CoNi2Pt (Pmm2, orthorhombic) by DFT-r2SCAN → abs. cross section per particle volume (small sphere in water, 400–700 nm) 12 μm²/μm³, abs. cross section per particle volume (small sphere in water, 700–1350 nm) 3.4 μm²/μm³